Calculated properties

## P4/nmm LaOF(001) on Fm-3m Al(100)
r²SCAN+rVV10 results
remark: an idealized interface; this method failed its lab check
frozen-ion inverse interfacial capacitance: -0.8 m²/F
clamped-ion equivalent oxide thickness change ΔEOT: -0.3 Å

## P21/m HfS3(001) on R-3m NaYS2(0001)
r²SCAN+rVV10 with HSE06 band edges results
valence-band offset (HfS3 minus NaYS2): -1.28 eV
conduction-band offset (HfS3 minus NaYS2): -2.53 eV

## IrO2 in contact with AlGaN2(10-10)
r²SCAN with HSE06 band edges results
remark: this method failed its lab check
Schottky barrier Φn: 2.20 eV
Schottky barrier Φp: 1.98 eV

## PdGa(111) [P2_13]/InN(10-10) [P6_3mc] junction
r²SCAN+rVV10 results
remark: this method failed a lab check: work of separation
work of interfacial separation: 2.43 J/m²

## Ir(111) on top of CaMoO4(112) (scheelite type)
r²SCAN+rVV10 with HSE06 band edges results
Schottky barrier Φn: 1.18 eV

## HfO2–crystalline ScZr interface
DFT-r2SCAN results
remark: a learned potential made the glass; this method failed its lab check
effective work function (EWF): 3.486 eV

## Ta(110) [Im-3m]/AlO2H(100) [Pnma] junction
r²SCAN+rVV10 results
minimum atom–atom distance between film and substrate: 2.21 Å
interfacial dipole: 1.99 eV

## ZnS0.25Se0.5625Te0.1875/Ga0.6875Al0.3125As interface, strained to Ge (110)
HSE06+SOC results
valence-band offset (ZnS0.25Se0.5625Te0.1875 minus Ga0.6875Al0.3125As): -0.592 eV
calculated band gap of ZnS0.25Se0.5625Te0.1875: 2.082 eV
calculated band gap of Ga0.6875Al0.3125As: 1.719 eV

## IrO2 in contact with InP(110)
r²SCAN with HSE06 band edges results
remark: this method failed a lab check: a barrier's change between two contacts on one III–V crystal; this method failed a lab check: a barrier's change between two nitrides or other such compounds on Si or Ge
Schottky barrier Φn: -0.32 eV
Schottky barrier Φp: 1.66 eV

## InGaAs2(001) [P-4m2] [zincblende (100)] deposited on CuBr(100) [F-43m], fit 2
r²SCAN+rVV10 results
remark: not checked against measurements
valence-band offset (InGaAs2 minus CuBr): -0.50 eV
conduction-band offset (InGaAs2 minus CuBr): -1.13 eV

## WP2 in contact with c-BN(110)
DFT-r2SCAN results
interfacial energy γ: 4.16 J/m²

## Ag2SeO4(011) [Fddd] deposited on CaB2O4(001) [Pbcn]
r²SCAN+rVV10 with HSE06 band edges results
valence-band offset (Ag2SeO4 minus CaB2O4): 0.22 eV
conduction-band offset (Ag2SeO4 minus CaB2O4): -4.97 eV

## SrO2(001) [I4/mmm] deposited on CsCuO(100) [Cmcm]
r²SCAN+rVV10 with HSE06 band edges results
valence-band offset (SrO2 minus CsCuO): -1.61 eV
conduction-band offset (SrO2 minus CsCuO): 0.91 eV

## MoNi3 on diamond(001)
DFT-r2SCAN results
interfacial energy γ: 4.34 J/m²

## AgGaSe2(103) [I-42d] deposited on AgAlSe2(103) [I-42d], fit 4
r²SCAN+rVV10 with HSE06 band edges results
remark: not checked against measurements
valence-band offset (AgGaSe2 minus AgAlSe2): 0.30 eV
conduction-band offset (AgGaSe2 minus AgAlSe2): -0.63 eV

## NbIr on diamond(001)
DFT-r2SCAN results
interfacial energy γ: 4.06 J/m²